Computed values

1. KYAs₂O₇ in C2: HSE06 calculated band gap Eg 5.89 eV
2. Na4AuBi5 in P4/mmm: r2SCAN+rVV10 calculated band gap Eg 0.00 eV
3. OsIrAlB₂ in P4/nmm: r2SCAN calculated band gap Eg 0.00 eV
4. Ti2N2IBr in Cmcm: HSE06 calculated band gap Eg 0.66 eV
5. SnWO₄ (tin tungstate) in P2₁/c: HSE06 calculated band gap Eg 3.22 eV; vs experimental value: SnWO4 (β, P213): band gap = 2.7 eV (approximate)
6. Ag2I3Br4 in R-3m: vdW-DF3-opt2 calculated band gap Eg 0.00 eV
7. Tl₄ZnBr₂Cl₄ in Pmn2₁: r2SCAN+rVV10 calculated band gap Eg 2.91 eV
8. Rb₂VO₃F in Cm: HSE06 calculated band gap Eg 4.51 eV
9. Cs₂SrBr₄ in I4/mmm: HSE06 calculated band gap Eg 5.41 eV
10. Bi₃SBr₃ in C2/m: HSE06 calculated band gap Eg 0.62 eV
11. HCl (hydrogen chloride) in Cmc2₁: HSE06 calculated band gap Eg 7.27 eV
12. NbSb in P6₃/mmc: r2SCAN calculated band gap Eg 0.00 eV
13. BaTa₂S₄ in Pmc2₁: r2SCAN calculated band gap Eg 0.52 eV
14. Cu₂PtBr₆ in R3̄: r2SCAN+D4 calculated band gap Eg 0.81 eV
15. SrHgZn in P6₃/mmc: r2SCAN calculated band gap Eg 0.00 eV
16. Ge₂ICl₃ in Pm: r2SCAN+rVV10 calculated band gap Eg 2.74 eV
17. LaIrS6 in R-3: HSE06 calculated band gap Eg 1.91 eV
18. La₃Te₄Br in Pnma: r2SCAN calculated band gap Eg 0.95 eV
19. YCd₂SbO₆ in R3: HSE06 calculated band gap Eg 3.35 eV
20. Na₄SrAs₂ in R3̄m: HSE06 calculated band gap Eg 1.13 eV
21. RbAgO₂ in Cmcm: r2SCAN+rVV10 calculated band gap Eg 1.44 eV
22. In₂AsP₃O₁₂ in P6₃: HSE06 calculated band gap Eg 5.38 eV
23. LaLuSe₃ in Cmcm: DD-r2SCANH with spin-orbit coupling calculated band gap Eg 1.34 eV
24. B19 MoRh in Pmma: r2SCAN calculated band gap Eg 0.00 eV; vs experimental value: MoRh (phase not stated): band gap = 0 eV (a metal, no gap)
25. NaHSe (sodium hydrogen selenide) in P2₁/m: HSE06 calculated band gap Eg 3.57 eV
26. CaPa2N4 in Pnma: HSE06 calculated band gap Eg 2.78 eV
27. CaYAlO4 in I4mm: DD-r2SCANH with spin-orbit coupling calculated band gap Eg 6.35 eV
28. half-Heusler HfIrSb in F4̄3m: HSE06 calculated band gap Eg 1.66 eV
29. CaB₂N₂H₁₀ (calcium amidoborane) in C2: HSE06 calculated band gap Eg 5.18 eV
30. CaH₂ (calcium hydride) in Fm3̄m: HSE06 calculated band gap Eg 1.08 eV
31. LiZrOsSn in F4̄3m: r2SCAN calculated band gap Eg 0.00 eV
32. Tl₂S (thallium(I) sulfide) in P31m: HSE06 calculated band gap Eg 1.35 eV; vs experimental value: Tl2S (R-3): band gap = 1.2 eV